Computed values

CaAg2Ge2 in I4/mmm was studied in RPBE (remark: not checked against measurements), where its resistivity–mean free path product for transport along a, constant-λ approximation equals 19.8 ×10⁻¹⁶ Ω m², its resistivity–mean free path product for transport along c, constant-λ approximation equals 11.4 ×10⁻¹⁶ Ω m² and its product of bulk resistivity and electron mean free path, averaged over current directions, with constant mean free path equals 15.9 ×10⁻¹⁶ Ω m². Li2AgAl in #216 (DFT-r2SCAN optimised crystal structure) was studied in LAK, where its ρλ at constant λ equals 8.85 ×10⁻¹⁶ Ω m². Pd2Be in I4/mmm (r2SCAN structure) was studied in PBEsol, where its resistivity–mean free path product for transport along a, constant-λ approximation equals 8.23 ×10⁻¹⁶ Ω m², its resistivity–mean free path product for transport along c, constant-λ approximation equals 10.2 ×10⁻¹⁶ Ω m² and its ρ·λ (constant-MFP model, with ρ taken as 3/Tr σ) equals 8.78 ×10⁻¹⁶ Ω m². Within LAK, Sc2Ir in #227 (DFT-r2SCAN optimised crystal structure) is found to have a ρλ at constant λ of 29.1 ×10⁻¹⁶ Ω m². ZrNiSb in Pnma (r2SCAN structure, axes b < a < c) was studied in PBEsol, where its resistivity–mean free path product for transport along a, constant-λ approximation equals 15.5 ×10⁻¹⁶ Ω m², its (ρ₀λ)_b, constant mean free path equals 24.5 ×10⁻¹⁶ Ω m², its resistivity–mean free path product for transport along c, constant-λ approximation equals 29.3 ×10⁻¹⁶ Ω m² and its ρ·λ (constant-MFP model, with ρ taken as 3/Tr σ) equals 21.5 ×10⁻¹⁶ Ω m². Within PBEsol, LaIr2As2 in P4/nmm (r2SCAN structure) is found to have a resistivity–mean free path product for transport along a, constant-λ approximation of 16.9 ×10⁻¹⁶ Ω m², a resistivity–mean free path product for transport along c, constant-λ approximation of 27.6 ×10⁻¹⁶ Ω m² and a ρ·λ (constant-MFP model, with ρ taken as 3/Tr σ) of 19.4 ×10⁻¹⁶ Ω m². Within TASK, delta-Ni2Al3 in #164 (remark: not checked against measurements) is found to have a resistivity–mean free path product for transport along a, constant-λ approximation of 12.6 ×10⁻¹⁶ Ω m², a resistivity–mean free path product for transport along c, constant-λ approximation of 22.1 ×10⁻¹⁶ Ω m² and a product of bulk resistivity and electron mean free path, averaged over current directions, with constant mean free path of 14.7 ×10⁻¹⁶ Ω m². Within HSE06, ilmenite-type AgBiO3 (DFT-r2SCAN optimised crystal structure) (remark: its Fermi surface is small, so slight doping could change this greatly; this method found a gap on its coarse mesh, which may be false) is found to have a resistivity–mean free path product for transport along a, constant-λ approximation of 1750 ×10⁻¹⁶ Ω m², a resistivity–mean free path product for transport along c, constant-λ approximation of 1720 ×10⁻¹⁶ Ω m² and a ρ·λ (constant-MFP model, with ρ taken as 3/Tr σ) of 1740 ×10⁻¹⁶ Ω m². Within HSE06, BaCu8P4 in #87 (DFT-r2SCAN optimised crystal structure) is found to have a resistivity–mean free path product for transport along a, constant-λ approximation of 34.4 ×10⁻¹⁶ Ω m², a resistivity–mean free path product for transport along c, constant-λ approximation of 12.4 ×10⁻¹⁶ Ω m² and a ρ·λ (constant-MFP model, with ρ taken as 3/Tr σ) of 21.7 ×10⁻¹⁶ Ω m². Y3NiAl3Ge2 in P-62m (r2SCAN structure) was studied in LAK, where its resistivity–mean free path product for transport along a, constant-λ approximation equals 19.3 ×10⁻¹⁶ Ω m², its resistivity–mean free path product for transport along c, constant-λ approximation equals 32.2 ×10⁻¹⁶ Ω m² and its ρ·λ (constant-MFP model, with ρ taken as 3/Tr σ) equals 22.3 ×10⁻¹⁶ Ω m². Within PBEsol, HgCd2 in #139 (DFT-r2SCAN optimised crystal structure) is found to have a resistivity–mean free path product for transport along a, constant-λ approximation of 10.8 ×10⁻¹⁶ Ω m², a resistivity–mean free path product for transport along c, constant-λ approximation of 10.3 ×10⁻¹⁶ Ω m² and a ρ·λ (constant-MFP model, with ρ taken as 3/Tr σ) of 10.6 ×10⁻¹⁶ Ω m². Within r2SCAN+SOC, Cr3Si-type Nb3Al (DFT-r2SCAN optimised crystal structure) (remark: the lattice has imaginary phonons at 295 K in one or more functionals) is found to have a ρλ at constant λ of 8.06 ×10⁻¹⁶ Ω m². LiIr3 in #44 (r2SCAN-optimized geometry with lattice parameters a < c < b) was studied in r2SCAN, where its resistivity–mean free path product for transport along a, constant-λ approximation equals 5.53 ×10⁻¹⁶ Ω m², its (ρ₀λ)_b, constant mean free path equals 11.0 ×10⁻¹⁶ Ω m², its resistivity–mean free path product for transport along c, constant-λ approximation equals 8.61 ×10⁻¹⁶ Ω m² and its ρ·λ (constant-MFP model, with ρ taken as 3/Tr σ) equals 7.73 ×10⁻¹⁶ Ω m². TiAl3-type HfGa3 was studied in LAK (remark: not checked against measurements), where its resistivity–mean free path product for transport along a, constant-λ approximation equals 14.5 ×10⁻¹⁶ Ω m², its resistivity–mean free path product for transport along c, constant-λ approximation equals 16.4 ×10⁻¹⁶ Ω m² and its product of bulk resistivity and electron mean free path, averaged over current directions, with constant mean free path equals 15.1 ×10⁻¹⁶ Ω m². Within LAK, L10 TiGa (DFT-r2SCAN optimised crystal structure) is found to have a resistivity–mean free path product for transport along a, constant-λ approximation of 9.03 ×10⁻¹⁶ Ω m², a resistivity–mean free path product for transport along c, constant-λ approximation of 12.5 ×10⁻¹⁶ Ω m² and a ρ·λ (constant-MFP model, with ρ taken as 3/Tr σ) of 9.95 ×10⁻¹⁶ Ω m². Within PBEsol, Zr3Al in Pm-3m (r2SCAN structure) is found to have a ρλ at constant λ of 14.7 ×10⁻¹⁶ Ω m². Within PBEsol, hcp Zn (remark: not checked against measurements) is found to have a resistivity–mean free path product for transport along a, constant-λ approximation of 10.3 ×10⁻¹⁶ Ω m², a resistivity–mean free path product for transport along c, constant-λ approximation of 7.44 ×10⁻¹⁶ Ω m² and a product of bulk resistivity and electron mean free path, averaged over current directions, with constant mean free path of 9.13 ×10⁻¹⁶ Ω m². orthorhombic PdGe (r2SCAN-relaxed structure, b < a < c) was studied in HSE06, where its resistivity–mean free path product for transport along a, constant-λ approximation equals 12.9 ×10⁻¹⁶ Ω m², its (ρ₀λ)_b, constant mean free path equals 14.1 ×10⁻¹⁶ Ω m², its resistivity–mean free path product for transport along c, constant-λ approximation equals 19.4 ×10⁻¹⁶ Ω m² and its ρ·λ (constant-MFP model, with ρ taken as 3/Tr σ) equals 15.0 ×10⁻¹⁶ Ω m². La3Pd5Si in #74 (r2SCAN-optimized geometry with lattice parameters a < c < b) was studied in PBEsol, where its resistivity–mean free path product for transport along a, constant-λ approximation equals 23.9 ×10⁻¹⁶ Ω m², its (ρ₀λ)_b, constant mean free path equals 31.1 ×10⁻¹⁶ Ω m², its resistivity–mean free path product for transport along c, constant-λ approximation equals 28.4 ×10⁻¹⁶ Ω m² and its ρ·λ (constant-MFP model, with ρ taken as 3/Tr σ) equals 27.5 ×10⁻¹⁶ Ω m². CsCl-type LuPd in Pm-3m was studied in LAK (remark: not checked against measurements), where its ρλ at constant λ equals 8.39 ×10⁻¹⁶ Ω m². Lu2Au in #62 (r2SCAN-relaxed structure, b < a < c) was studied in r2SCAN, where its resistivity–mean free path product for transport along a, constant-λ approximation equals 44.9 ×10⁻¹⁶ Ω m², its (ρ₀λ)_b, constant mean free path equals 25.1 ×10⁻¹⁶ Ω m², its resistivity–mean free path product for transport along c, constant-λ approximation equals 36.4 ×10⁻¹⁶ Ω m² and its ρ·λ (constant-MFP model, with ρ taken as 3/Tr σ) equals 33.5 ×10⁻¹⁶ Ω m². Mg2Ni3P in R-3m (r2SCAN structure) was studied in LAK, where its resistivity–mean free path product for transport along a, constant-λ approximation equals 17.7 ×10⁻¹⁶ Ω m², its resistivity–mean free path product for transport along c, constant-λ approximation equals 6.01 ×10⁻¹⁶ Ω m² and its ρ·λ (constant-MFP model, with ρ taken as 3/Tr σ) equals 10.7 ×10⁻¹⁶ Ω m². Within r2SCAN+SOC, alpha-Al3Y (DFT-r2SCAN optimised crystal structure) is found to have a resistivity–mean free path product for transport along a, constant-λ approximation of 26.5 ×10⁻¹⁶ Ω m², a resistivity–mean free path product for transport along c, constant-λ approximation of 11.0 ×10⁻¹⁶ Ω m² and a ρ·λ (constant-MFP model, with ρ taken as 3/Tr σ) of 18.0 ×10⁻¹⁶ Ω m². Within PBEsol, CaAu4Cd2 in I4/mmm (r2SCAN structure) is found to have a resistivity–mean free path product for transport along a, constant-λ approximation of 14.9 ×10⁻¹⁶ Ω m², a resistivity–mean free path product for transport along c, constant-λ approximation of 16.9 ×10⁻¹⁶ Ω m² and a ρ·λ (constant-MFP model, with ρ taken as 3/Tr σ) of 15.5 ×10⁻¹⁶ Ω m². Within r2SCAN, covellite CuS (DFT-r2SCAN optimised crystal structure) is found to have a resistivity–mean free path product for transport along a, constant-λ approximation of 15.6 ×10⁻¹⁶ Ω m², a resistivity–mean free path product for transport along c, constant-λ approximation of 121 ×10⁻¹⁶ Ω m² and a ρ·λ (constant-MFP model, with ρ taken as 3/Tr σ) of 22.0 ×10⁻¹⁶ Ω m². Within r2SCAN+SOC, Li2PtGa in #216 (remark: not checked against measurements) is found to have a ρλ at constant λ of 8.95 ×10⁻¹⁶ Ω m². Within r2SCAN+SOC, CaPtAl in #62 (r2SCAN-relaxed structure, b < a < c) is found to have a resistivity–mean free path product for transport along a, constant-λ approximation of 23.6 ×10⁻¹⁶ Ω m², a (ρ₀λ)_b, constant mean free path of 10.6 ×10⁻¹⁶ Ω m², a resistivity–mean free path product for transport along c, constant-λ approximation of 48.5 ×10⁻¹⁶ Ω m² and a ρ·λ (constant-MFP model, with ρ taken as 3/Tr σ) of 19.1 ×10⁻¹⁶ Ω m². Within TASK, L12 ZrRh3 in Pm-3m (remark: not checked against measurements) is found to have a ρλ at constant λ of 7.25 ×10⁻¹⁶ Ω m². Within r2SCAN+SOC, Pd5In3 in #55 (r2SCAN-optimized geometry with lattice parameters c < a < b) is found to have a resistivity–mean free path product for transport along a, constant-λ approximation of 17.4 ×10⁻¹⁶ Ω m², a (ρ₀λ)_b, constant mean free path of 17.3 ×10⁻¹⁶ Ω m², a resistivity–mean free path product for transport along c, constant-λ approximation of 14.2 ×10⁻¹⁶ Ω m² and a ρ·λ (constant-MFP model, with ρ taken as 3/Tr σ) of 16.2 ×10⁻¹⁶ Ω m². Cu2Mo3Se4 in #2 (r2SCAN-relaxed structure, a < b < c) was studied in LAK, where its ρ·λ (constant-MFP model, with ρ taken as 3/Tr σ) equals 82.3 ×10⁻¹⁶ Ω m². Within HSE06, CaRu2As2 in I4/mmm (r2SCAN structure) is found to have a resistivity–mean free path product for transport along a, constant-λ approximation of 25.5 ×10⁻¹⁶ Ω m², a resistivity–mean free path product for transport along c, constant-λ approximation of 15.5 ×10⁻¹⁶ Ω m² and a ρ·λ (constant-MFP model, with ρ taken as 3/Tr σ) of 21.0 ×10⁻¹⁶ Ω m². LaPtAl in #62 (r2SCAN-relaxed structure, b < a < c) was studied in LAK, where its resistivity–mean free path product for transport along a, constant-λ approximation equals 27.3 ×10⁻¹⁶ Ω m², its (ρ₀λ)_b, constant mean free path equals 28.6 ×10⁻¹⁶ Ω m², its resistivity–mean free path product for transport along c, constant-λ approximation equals 41.1 ×10⁻¹⁶ Ω m² and its ρ·λ (constant-MFP model, with ρ taken as 3/Tr σ) equals 31.3 ×10⁻¹⁶ Ω m².